Task: estimate the DFT-HSE06 result for HgGa4As4Se (R3m).
Answer: atomic volume 24.0 Å3/atom

Task: estimate the MS-PBEl result for Li4OI2 (#139) (remark: doubtful: it relaxed to a cell whose proportions differ from the given one's by over 8%).
Answer: atomic volume 20.1 Å3/atom